First-principles data

| crystal | space group | case | functional | remark | ν_res for phonon scattering [THz] |
|---|---|---|---|---|---|
| 3C-SiC | - | substitutional silver impurity at the silicon site (AgSi), uncharged, 3 unpaired e⁻ | r2SCAN + T-matrix | not checked against measurements; leaves out scattering by the defect's spin or reorientation | 3.8 |
| C | Fd-3m | interstitial tungsten (W_i), zero net charge | HSE06 (partly with r2SCAN force constants) + T-matrix | not checked against measurements; from a small supercell, whose images affect the defect strongly | 5.3 |
| w-AlN | - | interstitial zinc (Zn_i), defect charge of +2 | HSE06 (partly with r2SCAN force constants) + T-matrix | not checked against measurements; the defect's scattering is probably a little low; a weak resonance can come from the cell's size | 3.0 |
| β-Si3N4 | P63/m | Ge on Si's site, charge -2, Ge relaxed off the site, like an interstitial beside a vacancy | HSE06 (partly with r2SCAN force constants) + T-matrix | not checked against measurements; the defect's scattering is probably a little low; a weak resonance can come from the cell's size; this method makes the pure crystal's conductivity far too high | 4.2 |